DFT results

Crystal; Case; Method; Remark; Result
amorphous mixed oxide of indium, gallium and zinc in the atomic proportions 1:2:1; "O atom (bonded to 2 In and 2 Ga; 3.04 Å from the defect) at an O vacancy holding one H (charge -1; as H on metal; the missing O was bonded to 1 In, 1 Ga and 1 Zn; nearest metals In at 1.6 Å, Zn at 1.9 Å, Ga at 2.1 Å, Ga at 3.1 Å and Ga at 3.3 Å)"; r2SCAN; "not checked against measurements; a learned potential made the glass; it may ionize in a larger cell; metals trap two of the electrons, and in HSE06 such forms are almost never as stable as charge +1; includes a lasting rearrangement of the glass; without the cell's charged background, about 0.2 eV higher per unit of positive charge; with the core hole its sign may differ"; "O 1s binding energy shift without final-state effects, relative to the O average in the defect-free film 0.28 eV; initial-state O 1s core-level binding energy shift relative to the same atom in the defect-free structure 0.08 eV"
amorphous In-Ga oxide (In:Ga = 1:2); O atom (neighbours Ga at 1.83 Å (which has 4 O), In at 2.06 Å (5 O), In at 2.15 Å (5 O)), defect-free, quenched sample 5; r2SCAN; "not checked against measurements; a learned potential made the glass"; O 1s binding energy shift without final-state effects, relative to the O average in the defect-free film 0.24 eV
amorphous mixed oxide of indium, gallium and zinc in the atomic proportions 2:3:1; "O atom (bonded to 1 In, 1 Ga and 2 Zn; 3.75 Å from the defect) at interstitial H (charge -1; as H on metal; nearest metals Zn at 1.6 Å, Zn at 1.8 Å, In at 2.6 Å, Ga at 3.1 Å and Ga at 3.4 Å)"; r2SCAN; "not checked against measurements; a learned potential made the glass; usually not the lowest form at this charge; includes a lasting rearrangement of the glass; without the cell's charged background, about 0.2 eV higher per unit of positive charge; with the core hole its sign may differ"; "O 1s binding energy shift without final-state effects, relative to the O average in the defect-free film -0.14 eV; initial-state O 1s core-level binding energy shift relative to the same atom in the defect-free structure -0.14 eV"
a-GaZnO (Ga:Zn = 5:1); "O atom (bonded to 3 Ga; 3.90 Å from the defect) at an O vacancy holding two H (charge +2; as one H on metal and a hydroxyl; the missing O was bonded to 2 Ga and 1 Zn; nearest metals Ga at 1.8 Å, Ga at 2.1 Å, Zn at 2.5 Å, Ga at 2.9 Å and Ga at 3.1 Å)"; r2SCAN; "not checked against measurements; a learned potential made the glass; without the cell's charged background, about 0.2 eV higher per unit of positive charge; with the core hole its sign may differ"; "O 1s binding energy shift without final-state effects, relative to the O average in the defect-free film 0.20 eV; initial-state O 1s core-level binding energy shift relative to the same atom in the defect-free structure 0.00 eV"
a-InZnO (In:Zn = 2:1); "interstitial H (charge -1; with two electrons trapped on metals)"; r2SCAN; "not checked against measurements; a learned potential made the glass; without the cell's charged background, about 0.2 eV higher per unit of positive charge; with the core hole its sign may differ; most sites may ionize in a larger cell; some sites aren't minima in HSE06; most sites include a lasting rearrangement of the glass; most sites are probably less stable than at charge +1"; "initial-state O 1s binding energy shift (averaged over non-hydroxyl O within 4 Å of the defect, relative to the same atoms in the defect-free structure, mean of 33 sites) -0.02 eV; initial-state ΔE_B(O 1s) (mean for non-hydroxyl O within 4 Å of the defect, referenced to the same atoms in the defect-free cell, lowest of 33 sites) -0.21 eV; defect-induced change in the average initial-state 1s binding energy of the same non-hydroxyl oxygen atoms within 4 Å of the defect (maximum across 33 sites) 0.23 eV"
a-InZnO (In:Zn = 1:5); "O atom (bonded to 1 In and 3 Zn; 3.28 Å from the defect) at an O vacancy holding one H (charge -1; as H on metal; the missing O was bonded to 1 In and 3 Zn; nearest metals Zn at 1.7 Å, Zn at 1.9 Å, In at 2.1 Å, Zn at 2.6 Å and Zn at 2.9 Å)"; r2SCAN; "not checked against measurements; a learned potential made the glass; it may ionize in a larger cell; metals trap two of the electrons, and in HSE06 such forms are almost never as stable as charge +1; without the cell's charged background, about 0.2 eV higher per unit of positive charge; with the core hole its sign may differ"; "O 1s binding energy shift without final-state effects, relative to the O average in the defect-free film -0.13 eV; initial-state O 1s core-level binding energy shift relative to the same atom in the defect-free structure -0.12 eV"
amorphous In-Ga-Zn oxide (In:Ga:Zn = 2:1:1); "O atom (bonded to 1 In, 1 Ga and 2 Zn; 3.26 Å from the defect) at an O vacancy with one H 2.6 Å away (charge -1; as H on metal; the missing O was bonded to 2 In and 2 Zn; the metals nearest to the vacant site are Zn at 1.6 Å, In at 1.9 Å, In at 2.1 Å, Zn at 2.5 Å and Zn at 3.5 Å)"; r2SCAN; "not checked against measurements; a learned potential made the glass; metals trap two of the electrons, and in HSE06 such forms are almost never as stable as charge +1; without the cell's charged background, about 0.2 eV higher per unit of positive charge; with the core hole its sign may differ"; "O 1s binding energy shift without final-state effects, relative to the O average in the defect-free film 0.07 eV; initial-state O 1s core-level binding energy shift relative to the same atom in the defect-free structure 0.25 eV"
a-InGaO (In:Ga = 1:5); "O atom (bonded to 1 In and 2 Ga; 2.21 Å from the defect) (the lower in shift of 2 such) at an O vacancy (charge +2; the missing O was bonded to 3 Ga; nearest metals Ga at 1.8 Å, Ga at 1.9 Å, Ga at 3.3 Å, Ga at 3.5 Å and Ga at 3.6 Å)"; r2SCAN; "not checked against measurements; a learned potential made the glass; includes a lasting rearrangement of the glass; without the cell's charged background, about 0.2 eV higher per unit of positive charge; with the core hole its sign may differ"; "O 1s binding energy shift without final-state effects, relative to the O average in the defect-free film -0.16 eV; initial-state O 1s core-level binding energy shift relative to the same atom in the defect-free structure -0.15 eV"